HSE06+SOC predicts that a-Ti0.50Si0.50/Si contact sample #14 with Si-site As in the film (site #11, neighbors 8 × Ti, 1 × Si) has an E_seg relative to the bulk of -1.01 eV and an electron Schottky barrier shift ΔφBn of -0.029 eV.
HSE06+SOC predicts that B_Si at the a-Ti0.50Si0.50/Si contact (plane 3, site 1, 4 Si neighbours, sample 11) has an E_seg relative to the bulk of -0.99 eV and an electron Schottky barrier shift ΔφBn of 0.360 eV.